Calculated properties

Formula, Symmetry, System, measured, Functional, Result
B7GaN8, #44, -, -, r2SCAN+D4, calculated E_gap 1.59 eV
CdMgSe2, #160, "+1% (10-10) biaxial strain, out-of-plane dimension fixed", -, PBE, calculated minimum vertical band gap 1.181 eV
2H-SSeW, -, "+2% (0001) biaxial strain, out-of-plane dimension fixed", -, LDA, orientationally averaged effective hole mass (harmonic average) 0.548 m_e
SrSc2TiO6, P4/mmm, -, -, HSE06, calculated minimum vertical band gap 1.169 eV
CsPbBr2Cl, P4/mmm, -2% biaxial strain in the (110) plane, -, PET-MAD-S 1.6 (machine-learned potential), lowest q = 0 optical phonon frequency ν_opt (minus sign if imaginary) -32.86 cm⁻¹
Cd2HgMg2Se5, #156, "(11-20) biaxial strain, ε = -1.5%", -, PBE, lattice parameter a 4.319 Å; length of lattice vector c 34.71 Å; mass density 5.069 g/cm^3; avg. NN distance r_NN 2.627 Å; shortest Se–neighbor distance in the first coordination shell 2.578 Å; d_max from Se to its first coordination shell 2.701 Å
GeInScSe4, #119, -, -, MACE-MPA-0 (machine-learned potential), E_f -0.76 eV atom⁻¹
AgCu2Pt, #166, -, -, PET-OMAD-S (machine-learned potential), bulk modulus B_0 163 GPa
CO3Tl2, #12, "(010) biaxial strain, ε = +3%", -, mBJ, calculated minimum vertical band gap 3.499 eV
AlAs3GaIn, #44, -, -, PET-OMAD-S (machine-learned potential), elastic-constant Debye temperature T_D 283.5 K
WO3, Pm-3m, +1% biaxial strain in the (001) plane, unstrained WO3 (P21/c): band gap = 2.7 eV (indirect), PBE0@PBE, calculated E_gap 2.73 eV
Mg3O4Zn, #123, -, -, PET-OMat-S+D3(BJ) (machine-learned potential), ΔE (vs. R-3m phase) -0.56 meV atom⁻¹
GeN4Si2, #160, -, -, LDA, orientationally averaged effective hole mass (harmonic average) 0.869 m_e
MoS8SnTi2, #12, -, -, PBE, calculated E_gap 0.00 eV
CGe2Si5Sn2, #44, P = 1.5 GPa, -, PBEsol, lattice parameter a 3.829 Å; b 3.850 Å; length of lattice vector c 27.71 Å; mass density 4.350 g/cm^3; avg. NN distance r_NN 2.305 Å; shortest Ge–neighbor distance in the first coordination shell 2.356 Å
KO6ScZr2, #121, -, -, PBEsol, orientationally averaged effective hole mass (harmonic average) 1.239 m_e